| Crystal | Case | Functional | Remark | Result |
|---|---|---|---|---|
| oxygen vacancy with incorporated sulfur near the interface between amorphous SiO2 and the amorphous InGaZnO4 beneath it | 1.3 Å into the amorphous InGaZnO4 from interface 1 | HISS | one site in one model; a metastable level in HSE06; the glass itself may hold the carrier; includes a wider rearrangement of the stack; the same calculation in HSE06 missed its lab check | (+4/+3) charge transition level above the VBM of amorphous InGaZnO4 2.61 eV; (+2/+1) charge transition level above the VBM of amorphous InGaZnO4 2.96 eV |
| O-vacancy defect near the interface of an amorphous Al2O3 film on amorphous InGaZnO4 | 0.7 Å into the amorphous InGaZnO4 from interface 2, at a site bonded to 1 Al + 1 Ga + 1 In | r²SCAN | one site in one model; a metastable level in HSE06; the glass itself may hold the carrier; the same calculation in HSE06 missed its lab check | (+1/0) charge transition level above the VBM of amorphous InGaZnO4 1.00 eV |
| interstitial O near the interface of amorphous HfO2 on amorphous InGaZnO4 | 0.5 Å into the amorphous HfO2 from interface 1, bonded to 1 O + 1 Zn at charge +2, bonded to 1 Hf + 1 In + 1 Zn at charge -2 | HISS | one site in one model; the glass itself may hold the carrier; a broken-symmetry spin state; its depth differs with its charge; the same calculation in HSE06 missed its lab check | (+2/+1) charge transition level above the VBM of amorphous InGaZnO4 0.87 eV |